Computed values

Crystal; Space group; Case; Functional; Remark; Result
solid Cr(C16H22Si2) (C16H22Si2 has SMILES C[Si](C)(c1ccccc1)[Si](C)(C)c1ccccc1); -; molecular solid, orthorhombic Pnma, 4 formula units per unit cell; r²SCAN+rVV10//rev-vdW-DF2; the same calculation in rev-vdW-DF2 missed its lab check on differences between like compounds; "static-lattice sublimation energy 127.8 kJ mol⁻¹; heat of sublimation at 298 K 123.0 kJ mol⁻¹"
a-Y2Si2O7; -; one Kr atom, at one cell's bottleneck, in a ring of 2 Y, 5 Si and 7 O atoms, centred 1.41 Å from the nearest atom of the undisturbed glass, closest contact Kr to O 2.57 Å; transition-state theory on r²SCAN+rVV10; "not checked against measurements; a learned potential made the glass; bonds of the glass change; a lower path may be missing; uncertain by an order of magnitude or more; a real film may be far more permeable"; "log_10 of the 25 °C dilute-gas permeability through that cell, expressed in mol s⁻¹ m⁻¹ Pa⁻¹ -81.7; log_10 of the 200 °C dilute-gas permeability through that cell, expressed in mol s⁻¹ m⁻¹ Pa⁻¹ -56.8; log_10 of the 400 °C dilute-gas permeability through that cell, expressed in mol s⁻¹ m⁻¹ Pa⁻¹ -44.2; log_10 of the 900 °C dilute-gas permeability through that cell, expressed in mol s⁻¹ m⁻¹ Pa⁻¹ -31.4"
interfacial Cl replacing Co in the CSL-matched interface of bcc Ta(110) with B20 CoSi(001); -; interfacial solute density of one atom per 1.15 nm², 6:15 surface cells in coincidence at 1°, tantalum layer strained by 2.7% and -3.2%; RPBE; "the same calculation in r2SCAN missed its lab check; an idealized interface, with no sites tried inside the Ta; the interface was relaxed in a higher electronic state; the host has moments that may be an artifact; the conductor would break within itself first"; Rice-Wang ΔW_sep per solute, solute retained on the cleaved Ta surface (< 0 embrittling) -4.61 eV
monoclinic HfO2; -; defect pair of a S substitutional on O and a Sn substitutional on Hf (S_O–Sn_Hf), charge -1, spin 1/2, on the O site with 3 Hf at a mean 2.08 Å, about C1 symmetry, nucleus: O with 3 Hf at 2.11 to 2.19 Å, 2.46 Å from the atom with the most spin; PBEsol on HSE06 geometries; this charge is never the stable one; "¹⁷O Fermi contact term -27.1 MHz; anisotropic part b of the ¹⁷O hyperfine interaction (A∥ = a_iso + 2b) -3.89 MHz; eQV_zz/h at the ¹⁷O nucleus -0.69 MHz; atomic spin population (Voronoi partitioning) 0.040 electrons"
amorphous ternary oxide containing indium and zinc in a mole ratio of 2 to 1; -; O atom (of those within 4 Å) whose 1s level changes most at an O vacancy (charge 0); r²SCAN with a full core hole; "such values missed their lab check; a learned potential made the glass; some sites may ionize in a larger cell; some sites aren't minima in HSE06; some sites include a lasting rearrangement of the glass"; "5-site average of the K-shell photoabsorption threshold E_th of O in 4-fold In coordination (0.25 Mb crossing, 1 eV smearing, calibrated to the experimental ZnO peak position) 531.07 eV; O K-edge XAS centroid (528–548 eV, 1 eV broadening, calibrated to the measured ZnO peak, averaged over 23 sites) 538.12 eV; centre of gravity of the oxygen K-edge X-ray absorption from 528 to 548 eV, with 1 eV broadening and the energy scale set by the measured ZnO peak, smallest of 23 site values 537.86 eV; center of gravity of the O K-edge absorption spectrum between 528 and 548 eV (broadened by 1 eV, calibrated against the measured peak of ZnO, highest of 23 sites) 538.63 eV; dispersion (1 s.d.) of oxygen K-edge X-ray absorption centroids across 23 sites 0.19 eV; normalized first moment of the O K-edge absorption spectrum over 528–548 eV (1 eV broadening, calibrated to the measured ZnO peak, 7-site average for O bound to 3 In) 538.12 eV"
wurtzite GaN; P6_3mc, hexagonal; defect pair of a F substitutional on N and a Fe substitutional on Ga (F_N–Fe_Ga), charge +2, spin 5/2, about Cs symmetry, nucleus: Ga with 4 N at 1.94 to 1.95 Å, 3.23 Å from the atom with the most spin; HSE06 hybrid DFT; the isotropic part lacks core polarization; "⁶⁹Ga principal hyperfine coupling constant (smallest in magnitude) 5.29 MHz; middle principal value of A(⁶⁹Ga) by magnitude 5.88 MHz; ⁶⁹Ga A-tensor eigenvalue of largest magnitude 10.1 MHz"
bond-breaking attack of HF with H3O⁺ on the Si–Si bond of the Si model cluster SiF3-SiH3 in water; -; associative route in 1 M pre-associated etchant with 3 extra explicit solvent waters; PBE0-D3(BJ)/SMD//B3LYP-D4; this method missed its lab check; "Gibbs free energy of activation ΔG‡ at 25 °C for the greatest climb from the reactants or any previously reached minimum 142.3 kJ mol⁻¹; common logarithm of the transition-state theory (TST) rate per bond per second with 1 molar pre-associated etchant at 25 °C -12.1"
α-cristobalite SiO2(101) with 4.9 single silanols per nm²; -; "reaction O-Si(OMe)3* + H2O → O-Si(OH)(OMe)2* + MeOH (co-reactant's ligand exchange; following O-H* + Si(OMe)4 → O-Si(OMe)3* + MeOH; the grafted Si is bonded to one O of the surface), 1.63 nm² cell"; transition-state theory on HSE06-D3(BJ)//r²SCAN+rVV10 with a ωB97M-V cluster correction; "r2SCAN+rVV10 missed its lab check on barriers; a higher saddle may lie on the way"; "log10 of the pseudo-first-order rate constant (s⁻¹) for reaction of a free site with the gas at 1 Torr and 100 °C -8.3; log10 of the pseudo-first-order rate constant (s⁻¹) for reaction of a free site with the gas at 1 Torr and 200 °C -6.6; log10 of the pseudo-first-order rate constant (s⁻¹) for reaction of a free site with the gas at 1 Torr and 300 °C -5.5; log10 of the pseudo-first-order rate constant (s⁻¹) for reaction of a free site with the gas at 1 Torr and 400 °C -4.7; log10 surface reaction rate constant (s⁻¹, from the adsorbed state, 100 °C) -6.7; log10 surface reaction rate constant (s⁻¹, from the adsorbed state, 200 °C) -3.1"
bare AlN(10-10); -; "Cl atom (in Cl3Si; bonded to Si, and to Al of the surface; Cl-Si 2.14 Å, Cl-surface Al 2.42 Å) of the adsorbed product of the step Si2Cl6 → SiCl3* + SiCl3* (SiCl3 = trichlorosilyl), coverage 1.08 per nm²"; PBEsol ΔSCF on r²SCAN+rVV10 geometries; "its lab check passed, but had no case like this; the product may have lower forms"; Cl 2p3/2 binding energy (referenced to the vacuum level of the adsorbate-free surface, calibrated to one measured line) 205.71 eV
a-InGaZnO (In:Ga:Zn = 3:2:1); -; "O atom (bonded to 2 In, 1 Ga and 1 Zn; 2.90 Å from the defect) at interstitial H (charge +1; as a hydroxyl; nearest metals In at 2.5 Å, Zn at 2.5 Å, Zn at 2.8 Å, In at 2.9 Å and In at 3.0 Å)"; r2SCAN meta-GGA; "such values missed their lab check; a learned potential made the glass"; "¹⁷O NMR quadrupolar coupling parameter C_Q -2.13 MHz; asymmetry parameter η of the electric field gradient tensor 0.83"
Ag_i in amorphous Si4O5N2; -; charge state q = +2, electron chemical potential at midgap, average over the cells' most stable sites; r2SCAN meta-GGA; "not checked against measurements; a learned potential made the glass; charge or spin leaves the guest in some cells"; "solution energy with bulk silver as the reference state 4.80 eV; solution energy referenced to the isolated Ag atom 1.93 eV"
rearranged form of bare β-Ga2O3(010), then modified (O replaced by 2 F: 0.7 per nm²); -; recoil ejection of GaF from the surface, outward-normal kick to the whole GaF group incl. shared ligands, 3 Ga-O and 1 F-Ga bonds to the surface, Ga 0.53 Å below the highest atom, 1.37 nm² cell, 0 K; r²SCAN molecular dynamics; not checked against measurements; kinetic energy left in the outward centre-of-mass motion of GaF once free of the surface, estimated for a recoil of 16.23 eV 3.13 eV
bismuth in place of an tantalum atom in amorphous Ta50Si20N30; -; mean across local environments, one per site; PBEsol on r²SCAN geometries; "not checked against measurements; a learned potential made the glass; some hops differ from the host atom's; sites were chosen for an easy hop of the host's atom"; solute–vacancy binding energy for an adjacent Ta vacancy (positive = attraction) 1.07 eV
diamond-cubic Ge; Fd-3m, cubic; substitutional Ir impurity (Ir_Ge), uncharged, spin moment 1 μ_B per defect, 1e20 defects per cm³; PBEsol (partly with r²SCAN force constants) + T-matrix and Boltzmann transport; "the same calculation in r2SCAN missed its lab check; leaves out scattering by the defect's spin or reorientation; from a small supercell, whose images affect the defect strongly; the host's gap nearly or wholly closes in this functional; sensitive to a small gap between the defect's levels"; "300 K lattice thermal conductivity with phonon MFPs boundary-limited to 20 nm 5.37 W/(m K); 300 K lattice thermal conductivity with phonon MFPs boundary-limited to 100 nm 9.30 W/(m K); 300 K lattice thermal conductivity with phonon MFPs boundary-limited to 1000 nm 14.4 W/(m K)"
amorphous AlF3; -; reaction Al* + NH3(g) → Al(NH3)* at a top Al atom (originally bonded to 5 F), lateral cell area of 1.39 nm²; r²SCAN+rVV10; "not checked against measurements; a state may be metastable; one site of one small amorphous model"; ΔE_rxn for the ligand-uptake step -1.33 eV
the reaction Ru(acac)3* + O* → Ru(acac)2* + CH3C(O)2CHC(CH3)O* on Ru(10-11); -; acac: acetylacetonate; r²SCAN+rVV10//rev-vdW-DF2; "the same calculation in rev-vdW-DF2 missed its lab check; close to its periodic image, so may depend on the cell's size; the saddle is only one stage's, and another may be higher; the barrier may be far too high, as the path may not begin at the reactant's lowest pose; DFT didn't follow the whole path"; E_a relative to separately adsorbed reactants 2.13 eV
aqueous germanium–hydrogen bond oxidation in the Ge(SiH3)(OH)2–H cluster model of SiGe with H2O2 as the oxidant; -; multistep oxidation in 1 M etchant with 3 extra explicit solvent waters; r²SCAN-D4/SMD//B3LYP-D4; "this method missed its lab check; in ωB97M-V/SMD it lies below a neighboring minimum, so is no barrier from that side"; ΔG_TS1 vs. isolated reactants (Ge–O bond making plus 2 H transfers, T = 25 °C) 58.8 kJ mol⁻¹
hexagonal La2O3; P-3m1, trigonal; vanadium substitutional on La, charge 0, spin 1, about C3v symmetry, nucleus: O with 1 V at 1.97 Å and 3 La at 2.36 Å, 1.97 Å from the atom with the most spin; HSE06 hybrid DFT; -; "smallest-magnitude principal value of the ¹⁷O hyperfine tensor -1.96 MHz; ¹⁷O principal hyperfine coupling constant (middle by magnitude) -1.96 MHz; principal component of A(¹⁷O) with the largest absolute value 6.26 MHz; core contribution to the ¹⁷O Fermi contact term 2.50 MHz"
SiO2/4H-SiC(1-100) stack; -; "Si dangling bond (backed by three C) with added H (charge +1; spin moment 1 μB; 0.5 Å into the amorphous SiO2 from the interface; nearest its centre are H at 0.7 Å, Si at 0.7 Å and O at 2.0 Å) in a stack"; PBEsol on HSE06 geometries; "atoms' shifts narrowly missed their lab check; one small model of the interface; the defect has rebonded away from its first site"; "defect-induced initial-state Si 2p binding-energy shift for one atom 3.3 Å from the defect center (higher-valued of 2 site types at that distance) 0.55 eV; initial-state C 1s binding energy shift due to the defect, for a single atom 3.4 Å from the defect centre 0.49 eV; initial-state O 1s binding energy shift due to the defect, for a single atom 3.5 Å from the defect centre 0.61 eV; mean initial-state Si 2p core-level shift (CLS) in binding energy due to the defect for 2 atoms at 3.8 Å from its centre 0.51 eV"
gas-phase oxidative addition RhCp(CO) + GeH4 → RhH(GeH3)Cp(CO); -; -; collision theory for hard spheres 5 Å across; "not checked against measurements; no saddle was found, and the real rate may be far lower; may be far slower at low pressure"; "upper-bound log₁₀[k_∞(100 °C)/(cm³ molec⁻¹ s⁻¹)] -9.5; upper-bound log₁₀[k_∞(200 °C)/(cm³ molec⁻¹ s⁻¹)] -9.5; upper-bound log₁₀[k_∞(300 °C)/(cm³ molec⁻¹ s⁻¹)] -9.4; upper-bound log₁₀[k_∞(400 °C)/(cm³ molec⁻¹ s⁻¹)] -9.4"
a single Mn adatom on Mo(110) under 3% of biaxial compression; -; -; RPBE; not checked against measurements; lowest hopping diffusion barrier 0.250 eV
monoclinic O2Zr; P2_1/c, monoclinic; Ge substitutional on Zr (Ge_Zr), isotropic average, with 1e20 neutral defects per cm³; r²SCAN + T-matrix and Boltzmann transport; "this method missed its lab check; the host's anharmonic force constants fit less well than usual"; "relative reduction in κ_ph (300 K) 12 %; 300 K thermal resistivity rise due to defects 13 m K/kW"
Si-Si bond-breaking attack of HF2⁻(aq) on the Si(OH)3-SiH2F cluster model of silicon; -; extra explicit waters: 3, etchant: 1 M, mechanism: associative; r²SCAN-D4/SMD//B3LYP-D4; this method missed its lab check; "relative Gibbs energy of the pre-reactive complex (25 °C, separated reactants as zero) 1.2 kJ mol⁻¹; ΔG_TS1 relative to the sum of the isolated reactants (Si–F bond making, T = 25 °C) 35.5 kJ mol⁻¹; Gibbs free energy of the first intermediate (adduct) relative to the separated reactants at 25 °C 13.0 kJ mol⁻¹; free energy of the Si–Si cleavage transition state TS2 at 25 °C relative to the reactants at infinite separation 53.9 kJ mol⁻¹; G(INT2) − G(separated reactants) at 25 °C (bond broken, new group on the center) 19.3 kJ mol⁻¹; ΔG(separated reactants → H-transfer TS3) at 25 °C 14.1 kJ mol⁻¹"
Ca-Si co-doped wurtzite GaN with 16.7% Ca and 16.7% Si on the cation sites; -; (0001) layer biaxially strained by 0%, one Ga32Ca8Si8N48 quasirandom cell, no configurational averaging; r²SCAN+rVV10; not checked against measurements; piezoelectrically stiffened longitudinal sound velocity along the c axis 7.62 km s⁻¹
adlayer of Me-amd on Al/Cu-terminated η2-CuAl(001) (axes b < c < a); -; 1.48 nm² cell, Me-amd: N,N'-dimethylacetamidinate; rev-vdW-DF2; "not checked against measurements; the surface itself rearranges; at best metastable in rev-vdW-DF2; a forced packing, past saturation; may be far too high, as forms that rebuild the surface were set aside"; coverage-dependent average formation energy per adsorbate, θ = 4.7 nm⁻², relative to CH4, NH3 and H2 in the gas phase 3.99 eV
(01-12) InF3; -; ligand transfer F* + AlCl2(CH3) → Cl* + AlFCl(CH3), which hands Cl to a top In atom (originally bonded to 6 F), lateral cell area of 1.17 nm²; rev-vdW-DF2//r²SCAN+rVV10; not checked against measurements; energy of adsorption before the reaction step (negative if bound) -2.19 eV
adsorbed PH3 on clean TaC(100); -; associative (non-dissociative) adsorption at 0.78 nm⁻²; RPBE; the same calculation in r2SCAN+rVV10 missed its lab check; adsorption energy, negative when adsorption is favourable -0.45 eV
Mn substituting for Si at the coincidence interface of C54 TiSi2(001) with Ta-terminated WC-type TaN(0001); -; one solute atom in 1.38 nm², cells matched 7:19 at the surfaces, in-plane twist 4.2°, TaN strains -1.2% and -1.8%, abc setting ordered shortest to longest; GGA-PBEsol; "the same calculation in r2SCAN missed its lab check; an idealized interface, with no sites tried inside the TaN; may depend strongly on the coverage; the conductor would break within itself first"; ΔW_sep per solute atom (Rice-Wang), solute on the TaN fracture surface, negative for embrittlement 1.84 eV
gas-phase reaction SiCl3(CH2CH2CH3) + Si(OCH3)(OSiH3)3 → SiCl2(OCH3)(CH2CH2CH3) + SiCl(OSiH3)3; -; "second reactant: a molecular model of a methoxy group; surface modeled: silica"; ωB97M-V//ωB97X-D3(BJ); not checked against measurements; "Gibbs free energy change for the reaction at 100 °C and 1 bar -3.3 kJ mol⁻¹; Gibbs free energy change for the reaction at 200 °C and 1 bar -2.4 kJ mol⁻¹; Gibbs free energy change for the reaction at 300 °C and 1 bar -1.6 kJ mol⁻¹; Gibbs free energy change for the reaction at 400 °C and 1 bar -0.7 kJ mol⁻¹"
a-InGaZnO (In:Ga:Zn = 2:1:2); -; O atom (bonded to 3 In at 2.06 to 2.16 Å), quenched sample no. 7, free of defects; r2SCAN meta-GGA; "such values missed their lab check; a learned potential made the glass"; "¹⁷O NMR quadrupolar coupling parameter C_Q 4.02 MHz; asymmetry parameter η of the electric field gradient tensor 0.29"
clean Ir(111) surface; -; "surface Ir atom (bonded to 9 Ir, and to C of the adsorbate; 0.1 Å above the adsorbate-free surface's top heavy atom) beside the adsorbed product of the step Cu(acac)2 → Cu(acac)* + acac*, surface coverage 0.98 nm⁻²"; RPBE ΔSCF on r²SCAN+rVV10 geometries; "its lab check passed, but had no case like this; the product may have lower forms"; "Ir 4f7/2 BE (vs. E_F, one-point calibration to experiment) 60.56 eV; Ir 4f7/2 CLS relative to the substrate component -0.25 eV"
BiSbTe3; P2/m, monoclinic; W substitutional on Sb (W_Sb), chemically ordered alloy; DD-RSH-CAM; "a further charge may be stable; this method missed its lab check"; only thermodynamically stable charge state 0.00 e